Computed values

Crystal, Space group, System, Theory, Surface energy [J/m2]
rhombohedral Ni4Pd2Co(11-20) surface, R3m, 6.4 Å film, EAM (force field), 1.83